Simulation summary

We ran r2SCAN+rVV10 with HSE06 band edges on Ba_Pb in B1 lead(II) sulfide (in the growth that favours it most, with chemical potentials relative to the elements of -3.55 eV for Ba and 0 eV for Pb) (remark: not checked against measurements) and found that its formation energy at the VBM for charge state 0 is 0.13 eV and its ΔH_f (E_F = E_VBM + E_g/2) is 0.13 eV.
When (001)-oriented polar orthorhombic ZrO₂ (space group Pca2_1) between short-circuited (110)-oriented molybdenum electrodes (8 cation planes thick, bcc Mo strained to fit the film, abrupt single-domain model, polarization counted from cubic fluorite, with 1 O added for each outermost cation at its top interface, polarized toward the top interface) is calculated with PBEsol on r2SCAN+rVV10 geometries (remark: not checked against measurements), the E_z in the film (+z along the out-of-plane polarization) is 0.2 MV/cm.
When the activated complex of the gas-phase ligand exchange Hf(CH₃O)₄ + SiH₃N(CH₃)₂ → Hf(N(CH₃)₂)(CH₃O)₃ + SiH₃OCH₃ (singlet path) is calculated with ωB97X-D3(BJ), the forming Si–O bond length is 1.65 Å and the MBO of the forming Si–O bond is 1.09.
We ran rev-vdW-DF2 on an ordered monolayer of the phosphonic acid C4H11O3P (R-PO(OH)2 → RPO3H* + H*, R = butyl, H* on a surface anion) on pristine (100) face of MgO (3.25 molecules per nm², 2 per cell) and found that its number of gauche dihedrals in the tail chains is 0 per cell, its average number of bonds to the surface is 2 per molecule and its mean d(O_mol–Mg_surf) is 2.05 Å.
When the reaction Al(N(CH3)2)2(Cp)* → Al(N(CH3)2)(Cp)* + N(CH3)2* on Al-terminated NiAl(100) is calculated with harmonic transition-state theory on optB88-vdW//rev-vdW-DF2 (remark: the same calculation in rev-vdW-DF2 missed its lab check on barriers; an adsorbate's ring lies on the surface, and has nearly left its metal), the log10(k_f/s⁻¹) at 200 °C is 4.7, the log10(k_f/s⁻¹) at 300 °C is 6.3, the log10(k_f/s⁻¹) at 400 °C is 7.3 and the lg(k_rev/s⁻¹) at 300 °C, site-normalised, unit coverages is 4.0.
When the P_N–Gaᵢ pair in gallium(III) nitride (GaN) (net spin 1 μB at charge +2 and 0 μB at charge +1) is calculated with DD-r2SCAN + one-dimensional multiphonon theory with HSE06 coupling (remark: one charge is never the lowest (negative U); depends on where the coupling is taken; such values missed their lab check badly, and real capture can be far faster), the σ_p (direct multiphonon, 300 K, q = +1) is 4.1e-22 cm².
We ran harmonic transition-state theory on RPBE//rev-vdW-DF2 on the dissociation of adsorbed Co(CH₂CHCH₂)(CO)₃ into adsorbed Co(CH₂CHCH₂)(CO)₂ and CO on the Co/Si-terminated CoSi(100) surface bearing 5.1 CH₃ per nm² (1.56 nm² cell) (remark: may be too fast, as any rise to the separated fragments isn't counted; the reactant is unbound in this method, so this means little) and found that its log10(k_f/s⁻¹) at 200 °C is 8.4, its log10(k_f/s⁻¹) at 300 °C is 9.2 and its log10(k_f/s⁻¹) at 400 °C is 9.9.
When a surface Co atom (bonded to H and 9 Co, and to C of the adsorbate; level with the adsorbate-free surface's top heavy atom; one of 2 alike) beside intact adsorbed MgCp2 on bare Co(0001) slab (coverage 1.19 per nm²) is calculated with PBEsol ΔSCF on r2SCAN+rVV10 geometries (remark: its lab check passed, but had no case like this; partly dissociated, with a bond stretched by over 18%; its calibration, in a metal, may not carry over; at best metastable, as a reacted form is lower; about the mean of a spin-split line), the Co 2p3/2 core-level binding energy (CLBE, Fermi-level reference, aligned to one measured peak) is 778.17 eV.
When the Sn_In–W_In pair in monoclinic IGZO (InGaZnO₄) [P2/m, monoclinic] (with its cations ordered, on the In site with 6 O neighbours at a mean 2.19 Å and the In site with 6 O neighbours at a mean 2.19 Å, net spin 1 μB at charge +3 and 2 μB at charge +2, in a metastable form at charge +3) is calculated with HISS (remark: the pair isn't bound at some charges; this method missed its lab check), the trap level E_t − E_v (2+/3+) is 2.64 eV and the trap depth E_c − E_t (2+/3+) is 1.40 eV.
When an O atom (bonded to 3 Ga; 1.66 Å from the defect) at an O vacancy with two H 4.0 and 5.8 Å away (charge +2; as one H on metal and a hydroxyl; the missing O was bonded to 3 Ga; the metals nearest to the vacant site are Ga at 2.1 Å, Ga at 2.2 Å, Ga at 2.6 Å, Ga at 2.8 Å and Ga at 3.0 Å) in amorphous indium gallium oxide with an atomic In:Ga ratio of 1:5 is calculated with r2SCAN meta-GGA (remark: not checked against measurements; a learned potential made the glass; includes a lasting rearrangement of the glass; without the cell's charged background, about 0.2 eV higher per unit of positive charge; with the core hole its sign may differ), the O 1s binding energy shift in the initial-state approximation, relative to the O mean in the pristine film is 0.09 eV and the O 1s binding energy shift without final-state effects, relative to the same atom in the absence of the defect is 0.04 eV.
We ran PBEsol on r2SCAN+rVV10 geometries on a slab model of the tetragonal ZrO₂ (101) surface (P42/nmc, free-standing, 6 cation layers) (indexed on a 3.6 × 3.6 × 5.2 Å cell, with 2 H2O taken up on each face, doped with 2 Al for Zr and 1 O vacancy per 45 Å² cell, dopants in the middle layers) (remark: not checked against measurements; the doped film is only metastable) and found that its reaction energy for Al doping from corundum with monoclinic ZrO₂ as the by-product is 1.079 eV per Al.
We ran binary-encounter-Bethe (BEB) theory on Hartree-Fock orbitals with an ωB97M-V threshold on gaseous RuF2(OH) (name: difluoro(hydroxo)ruthenium) (remark: not checked against measurements) and found that its rate coefficient for ionization by electron impact (Maxwell–Boltzmann distribution, k_BT_e = 2 eV) is 4.9e-17 m³/s, its rate coefficient for ionization by electron impact (Maxwell–Boltzmann distribution, k_BT_e = 3 eV) is 5.7e-16 m³/s and its rate coefficient for ionization by electron impact (Maxwell–Boltzmann distribution, k_BT_e = 5 eV) is 5.2e-15 m³/s.